When a surface Ir atom (bonded to 9 Ir, and to O of the adsorbate; level with the adsorbate-free surface's top heavy atom) beside intact adsorbed COS on bare Ir(111) (coverage 0.98 per nm²) is calculated with PBEsol ΔSCF on r2SCAN+rVV10 geometries (remark: its lab check passed, but had no case like this; at best metastable, as a reacted form is lower), the Ir 4f7/2 core-electron binding energy (CEBE) from EF on a scale anchored to one measured line is 60.59 eV and the Ir 4f7/2 binding energy shift relative to the substrate peak is -0.22 eV.